First-principles data

Calculations on SnGe3PbC5 [R3m] with hybrid DFT (HSE06) (remark: doubtful: it includes the strain energy of another functional's geometry) yield an E_f of 0.95 eV per atom.
Calculations on the (010) surface of Y4CuIn [P21/m] (13.9 Å film) with DFT (r2SCAN) yield a DOS near E_F (about ±0.2 eV) of 1.046 states/eV per atom.
Calculations on a neutral S-on-Se antisite in Zn4SSeTe2 [I-4] (32-atom cell, from the pure elements) with hybrid DFT (HSE06) (remark: doubtful: it includes the strain energy of another functional's geometry) yield a formation enthalpy of -0.08 eV.
With optB88-vdW, we obtain for Ag2HgO4 [I41/a] an electron effective mass of 2.27 m0.
With rVV10, we obtain for a Zn_Sn× center in CdSnZn2O4 [Pm] (32-atom cell, from the pure elements) (remark: doubtful: a label or description may not fit the structure that was computed) a formation enthalpy of 0.68 eV.
Calculations on a Ge_Pd× center (site 1 of 3) in Ca2ScPd4Ge3 [P-4m2] (30-atom cell, from the pure elements) with PET-OMat-S (machine-learned potential) yield a formation enthalpy of 0.98 eV.
With DFT (LDA), we obtain for Cs2SnHgBr6 (10-10) [R-3] (9.2 Å film) (remark: doubtful: the cells may differ in a second way, such as a distortion that only some of them made, so their differences needn't come from the stated change) an IP of 6.25 eV.
Calculations on IrCo3Ni [R3m] with BEEF-vdW (remark: doubtful: it includes the strain energy of another functional's geometry) yield an E_f of 0.09 eV per atom.